Computed values

## ordered Na0.2Li0.8F (space group No. 12)
DFT (PBE) results
energy of formation: -2.9 eV/atom

## Li4LaGe2 (space group R-3m)
r2SCAN meta-GGA results
energy of formation: -0.5 eV/atom

## PtYGe (space group No. 194)
r2SCAN meta-GGA results
energy of formation: -1.2 eV/atom

## ordered MgIn2.5Ga0.5 (space group No. 123)
DFT (PBE) results
energy of formation: 0.0 eV/atom

## Cu2MgO4 (space group P2/c)
DFT-LDA results
energy of formation: -1.3 eV/atom

## TiIr2 (space group Pnma)
DFT (PBE) results
energy of formation: -0.7 eV/atom

## CoGe (space group No. 62), no spin
r2SCAN meta-GGA results
energy of formation: 0.0 eV/atom

## orthorhombic TaAgO3
r2SCAN meta-GGA results
energy of formation: -2.2 eV/atom

## TcTiPb2O6 (space group No. 7)
r2SCAN meta-GGA results
energy of formation: -2.0 eV/atom

## HfNi2Pt (space group P4/mmm)
r2SCAN meta-GGA results
energy of formation: -0.7 eV/atom

## IrSCl3 (space group No. 5)
r2SCAN+rVV10 results
energy of formation: -0.6 eV/atom

## GeSi2O6 (space group No. 24)
r2SCAN meta-GGA results
energy of formation: -2.6 eV/atom

## Cu2Sr2O5 (space group No. 51)
r2SCAN meta-GGA results
energy of formation: -1.7 eV/atom

## VCs2I2Cl3 (space group No. 65)
r2SCAN+U+rVV10 results
energy of formation: -1.7 eV/atom

## MgBaSi (space group No. 194)
r2SCAN meta-GGA results
energy of formation: -0.4 eV/atom

## Ta9C8O2 (space group No. 166)
r2SCAN+rVV10 results
energy of formation: -1.0 eV/atom

## InLi5O4 (space group No. 5)
r2SCAN meta-GGA results
energy of formation: -1.9 eV/atom

## BeCs2F4 (space group No. 227)
DFT (PBE) results
energy of formation: -2.9 eV/atom

## BeB7 (space group No. 12)
r2SCAN+rVV10 results
energy of formation: -0.1 eV/atom

## NbF3 (space group No. 221)
DFT (PBE) results
energy of formation: -2.7 eV/atom

## CoCuLiF6 (space group No. 102)
r2SCAN meta-GGA results
energy of formation: -2.3 eV/atom

## AlTlSe2 (space group No. 140)
HSEsol results
energy of formation: -0.8 eV/atom

## ordered Mg0.5Cd0.5N6 (space group No. 82)
r2SCAN meta-GGA results
energy of formation: 0.3 eV/atom

## CdMgSi2P4 (space group No. 7)
r2SCAN meta-GGA results
energy of formation: -0.4 eV/atom

## Li3La3Bi4 (space group I-43d)
r2SCAN meta-GGA results
energy of formation: -0.9 eV/atom

## ZnGdCsSe3 (space group No. 63)
r2SCAN+rVV10 results
energy of formation: -1.6 eV/atom

## TaLi2SbO6 (space group No. 148)
r2SCANh results
energy of formation: -2.4 eV/atom

## CrVO4 (space group C2)
r2SCAN meta-GGA results
energy of formation: -2.4 eV/atom

## Lu3Rb3Te2S4 (space group No. 164)
r2SCAN+rVV10 results
energy of formation: -1.9 eV/atom

## CsAuClF (space group C2/m)
HSE06 hybrid DFT results
energy of formation: -1.5 eV/atom

## TiRhAgS4 (space group No. 74)
r2SCAN meta-GGA results
energy of formation: -0.9 eV/atom

## beta-NiB4O7
r2SCAN meta-GGA results
energy of formation: -2.3 eV/atom